DFT results

- sinoite (Si2N2O), antimony on the silicon site, net spin 1 μB at charge -2 and 0 μB at charge -3, in a metastable form at charge -3: HSE06 hybrid DFT (remark: one charge is never the lowest (negative U); the same atoms are lower as another defect; such values missed their lab check) free-to-bound emission linewidth at 0 K (hole capture in charge state -3) 0.57 eV
- amorphous Ga-Zn mixed oxide with a molar Ga-to-Zn ratio of 1:5, Zn atom (bonded to 4 O; 3.96 Å from the defect) at interstitial H (charge -1; as H on metal; nearest metals Zn at 1.7 Å, Zn at 1.7 Å, Zn at 2.2 Å, Zn at 2.8 Å and Zn at 3.4 Å): LAK on r²SCAN geometries (remark: such values missed their lab check; a learned potential made the glass; usually not the lowest form at this charge) ⁶⁷Zn quadrupole coupling constant (C_Q) -18.1 MHz